Calculations on CeB$_{5}$ (P4/mmm) with DFT (PBE) yield a theoretical VBM–CBM gap of 0.00 eV.
With HSEsol, we obtain for Sr$_{2}$AsCl (R$\bar{3}$m) a theoretical VBM–CBM gap of 1.95 eV.